Calculated properties

compound	symmetry	case	method	result
PtNiGe2	No. 31	-	r²SCAN+rVV10	DOS near EF (about ±0.4 eV) 0.318 states/eV per atom
Li4ZnFeO4	P-3m1	1 + 1 superlattice	LDA	DOS near EF (about ±0.4 eV) 0.179 states/eV per atom; spin polarization P close to the Fermi level -99.99 %; highest spin magnetic moment among all atomic sites 3.381 μ_B